W8Ru6CoNi (space group Cmmm)
functional: DFT (PBEsol)
DOS within ~0.4 eV of EF: 0.815 states/eV per atom
ΔH_mix relative to W4Ru3Co (I4/mmm) and W4Ru3Ni (I4/mmm): 0.376 meV atom⁻¹

orthorhombic PtIrZr2Si2 (space group No. 31), (010) slab, film 13.1 angstroms in thickness
functional: HSE06 hybrid DFT
DOS within ~0.2 eV of EF: 0.425 states/eV per atom